Simulation summary

crystal & symmetry & system & theory & remark & result \\
\hline
CoMnBe$_{2}$(110) slab & Fm$\bar{3}$m, no. 225 & thickness t = 3.7 Å & GGA-PBE & - & vacuum work function 4.50 eV \\
HfSSe & P3m1, no. 156 & two-dimensional structure, 1 monolayer & PBE+D3(BJ) & - & cleavage energy 0.41 J/m2 \\
GaBP2 & P3m1 & (11-20) surface, 5.3 Å film & WC & doubtful: it includes the strain energy of another functional's geometry & surface energy 0.81 J/m2 \\
CuTe & - & neutral Te-on-Cu antisite in a sheet, 32-atom cell & GGA-PBEsol & - & vacuum work function 4.59 eV \\
Al$_{2}$Se$_{3}$ & R3, no. 146 & P replacing Se (P$_{Se}$) (site 2 of 4), 1/24 substitution & GGA-PBEsol & - & substitutional energy 0.85 eV \\
VTiSiGe & Pmm2, no. 25 & In replacing Si (In$_{Si}$), dopant: In, 12.5% & r²SCAN & - & mean density of states in a window of roughly ±0.4 eV centred on E$_{F}$ 0.610 states/eV per atom \\
AuNiMn$_{2}$Sb$_{2}$(11$\bar{2}$0) slab & R3m, no. 160 & thickness t = 4.3 Å & GGA-PBEsol & - & average distance from each atom to its closest neighbor 2.458 Å; geometric slab thickness excluding atomic radii 2.521 Å; minimum interatomic distance 2.351 Å \\
AlGaInP$_{3}$ & P3m1, no. 156 & Zn replacing Ga (Zn$_{Ga}$), 1/4 substitution & GGA-PBE & - & calculated energy of the lowest unoccupied state relative to the highest occupied state 0.000 eV \\